tin telluride SnTe (space group P6_3/mmc)
functional: r²SCAN
density: 6.204 g/cm³
mean distance to the nearest neighbour: 3.212 Å
lattice constant a: 4.399 Å
lattice constant c: 7.869 Å
mean distance from the Te site to its 6 nearest neighbours: 3.212 Å
measured: SnTe (rock salt, Fm-3m): density = 6.44 g/cm³ (300 K)

TlCoCrO6 (space group P312)
functional: r²SCAN
density: 7.008 g/cm³
lattice constant a: 4.898 Å
lattice constant c: 4.691 Å
mean distance from the Co site to its 6 nearest neighbours: 1.853 Å

Fr3CsBrCl3 (space group Amm2)
functional: HSE
density: 4.354 g/cm³
mean distance to the nearest neighbour: 3.573 Å
lattice constant a: 5.101 Å
lattice constant b: 14.46 Å
lattice constant c: 10.22 Å
mean distance from the Cs site to its 6 nearest neighbours: 3.586 Å

CaLaNi4Ge4 (space group P4/mmm)
functional: GGA-PBEsol
density: 7.082 g/cm³
mean distance to the nearest neighbour: 2.512 Å
lattice constant a: 4.103 Å
lattice constant c: 9.811 Å
mean distance from the Ni site to its 4 nearest neighbours: 2.348 Å